Calculated properties

Crystal & System & Theory & Remark & Electronic contribution to the reaction energy [eV] & Gibbs free energy of reaction at 200 °C and 1 bar partial pressure of each gas [eV] & Gibbs free energy of reaction at 300 °C and 1 bar partial pressure of each gas [eV] & Gibbs free energy of reaction at 400 °C and 1 bar partial pressure of each gas [eV] \\
\hline
reaction Cu(acac)2(g) + 4 AlCl3(g) → Cu(s) + 4 AlCl(g) + 3 C2H2(g) + 4 CO(g) + 8 HCl(g) & acac: acetylacetonate & r²SCAN+rVV10//rev-vdW-DF2 & this method missed its lab check, putting depositions too far uphill & 29.50 & 18.10 & 16.03 & 13.97 \\
net reaction MoOCl4 (gas) + 2 HCOOH (gas) ⟶ Mo (solid) + 2 CO2 (gas) + 1/2 O2 (gas) + 4 HCl (gas) & - & r²SCAN+rVV10//rev-vdW-DF2 & this method missed its lab check, putting depositions too far uphill & 3.31 & 0.81 & 0.36 & -0.08 \\
reaction 2 ZrCp2Cl2(g) + 6 H2(g) + 2 SiH4(g) → ZrSi2(s) + ZrCl4(g) + 10 C2H4(g) & - & optB88-vdW//rev-vdW-DF2 & this method missed its lab check, putting depositions too far uphill & 2.63 & 1.65 & 1.21 & 0.80 \\
the reaction Ti(CH3CH(CH3)O)4(g) + 4 SiH2I2(g) → TiSi2(s) + 2 SiI4(g) + 4 CH3C(CH3)O(g) + 6 H2(g) & - & RPBE//rev-vdW-DF2 & this method missed its lab check, putting depositions too far uphill & 4.65 & -0.51 & -1.42 & -2.33 \\
reaction Ti(N(CH3)2)2Cl2(g) + 3/2 [AlI3]2(g) + 9/2 H2(g) → TiAl(s) + 2 AlCl(g) + HN(CH3)2(g) + CH3NCH2(g) + 9 HI(g) & - & RPBE//rev-vdW-DF2 & this method missed its lab check, putting depositions too far uphill & 13.33 & 8.54 & 7.64 & 6.76 \\
the reaction Ir(C2H4)2Cp(g) + 16/5 N2H4(g) → Ir(s) + 32/5 HCN(g) + 9/2 H2(g) + 13/5 CH4(g) & - & rev-vdW-DF2 & this method missed its lab check, putting depositions too far uphill & 3.69 & -4.27 & -5.60 & -6.94 \\